DFT results

At the r2SCAN+rVV10 level, the reaction Mo(cht)(CO)3 → C10H7MoO3* + H* (by C-H scission; Mo(cht)(CO)3 = tricarbonyl(cycloheptatriene)molybdenum) at a full inhibitor layer of ethanol (bound by EtOH → C2H5O* + ½ H2; 6.7 per nm²), less one molecule per cell, on clean (110) surface of tungsten (1.48 nm² supercell) (remark: an unconfirmed saddle; the inhibitors move aside, over an unknown barrier; the reference layer relaxed to a lower form) shows a Bader charge of the reacting W atom at the transition state of 0.37 e, a Bader charge of the reacting C atom at the transition state of -0.30 e and a Bader charge of the reacting H atom at the transition state of -0.18 e.